rev-vdW-DF2 with HSE06 band edges predicts that hydrogen at an interstitial site (H$_\text{i}$) in rhombohedral YOF (R$\bar{3}$m) (with the pure elements as reservoirs) (remark: a lower state may be missing; not checked against measurements) has a formation energy with Fermi level in mid gap of 0.90 eV and a most stable charge with Fermi level in mid gap of 1 e.
rev-vdW-DF2 with HSE06 band edges gives B on O's site in monoclinic ZrO2 (P21/c) (on the 4e site with 3 Zr + 1 O neighbours at a mean 2.21 Å, with the pure elements as reservoirs) (remark: an unsure finite-size correction; not checked against measurements) a formation energy with Fermi level in mid gap of 4.22 eV and a most stable charge with Fermi level in mid gap of 5 e.
rev-vdW-DF2 with HSE06 band edges gives arsenic at the oxygen position (AsO) in zircon-type ZrSiO$_4$ (with the pure elements as reservoirs) (remark: not checked against measurements) a formation energy with Fermi level in mid gap of 9.44 eV and a most stable charge with Fermi level in mid gap of 1 e.
HSE06 hybrid DFT predicts that tungsten at the hafnium position (WHf) in CdI2-type HfS$_2$ (with the pure elements as reservoirs) (remark: a hybrid suits this metal reservoir poorly; not checked against measurements) has a formation energy with Fermi level in mid gap of 4.42 eV, a most stable charge with Fermi level in mid gap of 0.00 e, a formation energy with Fermi level at valence band top (charge +2) of 3.35 eV, a formation energy with Fermi level at valence band top (charge +1) of 3.71 eV, a formation energy with Fermi level at valence band top (charge 0) of 4.42 eV and a formation energy with Fermi level at valence band top (charge -1) of 5.53 eV.
HSE06 hybrid DFT gives lithium at the strontium position (LiSr) in tausonite (TiSrO$_3$) (with the pure elements as reservoirs) (remark: not checked against measurements) a formation energy with Fermi level in mid gap of 3.84 eV, a most stable charge with Fermi level in mid gap of -1 e, a formation energy with Fermi level at valence band top (charge +1) of 4.13 eV and a formation energy with Fermi level at valence band top (charge -1) of 5.50 eV.
r²SCAN+rVV10 with HSE06 band edges predicts that In on Ge's site in cristobalite-like GeSe2 (I-42d) (with the pure elements as reservoirs) (remark: not checked against measurements) has a formation energy with Fermi level in mid gap of -0.53 eV and a most stable charge with Fermi level in mid gap of -1 e.
rev-vdW-DF2 with HSE06 band edges gives B on N's site in GaAl7N8 (Cm) (an ordered alloy, on the 4b site with 3 Al + 1 Ga neighbours at a mean 1.90 Å, with the pure elements as reservoirs) (remark: not checked against measurements) a formation energy with Fermi level in mid gap of 6.78 eV and a most stable charge with Fermi level in mid gap of 0.00 e.
r²SCAN+rVV10 with HSE06 band edges predicts that aluminum at the tin position (AlSn) in alpha-SnO (P4/nmm) (with the pure elements as reservoirs) (remark: an unsure finite-size correction; not checked against measurements) has a formation energy with Fermi level in mid gap of -1.83 eV and a most stable charge with Fermi level in mid gap of 1 e.